[rev-vdW-DF2] GeSiCSn (space group P3m1): cell volume per atom = 18 Å³ per atom